Simulation summary

[r2SCAN] FeSr3O6 [P21/c] (remark: the magnetic order is undecided): magnetic moment = 0.4 μB per atom
[r2SCAN] B2 CoTi [Pm-3m]: magnetic moment = 0.4 μB per atom
[r2SCAN] In2NbTi3C2 [P3m1]: magnetic moment = 0.0 μB per atom
[r2SCAN] ScTaN2 [P63/mmc]: magnetic moment = 0.0 μB per atom
[PBEsol] IrGe [Pnma]: magnetic moment = 0.0 μB per atom
[r²SCAN+rVV10] AlB2-type Ga2Ba: magnetic moment = 0.0 μB per atom
[r²SCAN+rVV10] HfPd7As2 [I4/mmm]: magnetic moment = 0.0 μB per atom
[r2SCAN] melilite-type Be2Gd2GeO7 (remark: the magnetic order is undecided): magnetic moment = 0.0 μB per atom
[r2SCAN] half-Heusler PdYSb [F-43m]: magnetic moment = 0.0 μB per atom
[r2SCAN] Ti4VGe3 [I4/mcm]: magnetic moment = 0.0 μB per atom
[r2SCAN] Rh4Cu3CaO12 [Im-3]: magnetic moment = 0.1 μB per atom
[r²SCAN+rVV10] NaGaSe2 [I4/mcm]: magnetic moment = 0.0 μB per atom
[r2SCAN] Cr2GdGe2C [P4/mmm]: magnetic moment = 0.0 μB per atom
[r2SCAN] Pt3LaP [I4mm]: magnetic moment = 0.0 μB per atom
[r2SCAN] CeNa2O3 [C2/c]: magnetic moment = 0.0 μB per atom
[r2SCAN] Ti5Sb [C2/m] (remark: the magnetic order is undecided): magnetic moment = 0.6 μB per atom